- Ru3PdAl4 (space group Im-3m): GGA-PBEsol density of states within about 0.4 eV of the Fermi level 0.618 states/eV per atom, shear modulus (Hill average) 110.5 GPa, Young's modulus (Hill average) 282.1 GPa, highest zone-centre vibration of the computed cell 353.6 cm⁻¹, energy of mixing from PdAl and RuAl in the Pm-3m structure -52.84 meV/atom, Poisson's ratio (Hill average) 0.276
- As$_{2}$BiSbTi$_{2}$ (space group Cm): HISS density of states within about 0.4 eV of the Fermi level 0.203 states/eV per atom, energy of mixing from Ti2BiSb3 and Ti2BiAs3 in the Fmm2 structure 10.89 meV/atom
- LaHgHfBi3 (space group P21/m): r2SCAN+D3(BJ) density of states within about 0.4 eV of the Fermi level 0.357 states/eV per atom
- Mn (space group Pm$\bar{3}$n): optB88-vdW density of states within about 0.4 eV of the Fermi level 1.693 states/eV per atom
- CuAl2O4 (space group Fd-3m): PBEsol+D3 density of states within about 0.4 eV of the Fermi level 0.490 states/eV per atom, spin polarisation near the Fermi level -67.74 %, largest spin moment on one atom 0.629 μB
- AuSbSn (space group P2$_{1}$3): r²SCAN (remark: doubtful) density of states within about 0.4 eV of the Fermi level 0.378 states/eV per atom
- CuMg$_{2}$Pt$_{3}$Zn$_{6}$ (space group Imm2): HSEsol density of states within about 0.4 eV of the Fermi level 0.271 states/eV per atom, energy of mixing from MgPt2Zn3 and MgCu2Zn3 in the P6/mmm structure -19.79 meV/atom
- Mo$_{3}$Se$_{8}$Sn (space group R$\bar{3}$): DFT-LDA density of states within about 0.4 eV of the Fermi level 0.821 states/eV per atom, spin polarisation near the Fermi level -5.77 %, largest spin moment on one atom 0.651 μB